* CrTiSiN [R3m, rhombohedral], (11-20) face, thickness t = 4.3 Å: DFT (PBEsol) work function 3.60 eV
* Zr3RhGa5 [P-62m, hexagonal], (10-10) face, thickness t = 17.2 Å: DFT (PBEsol) work function 3.63 eV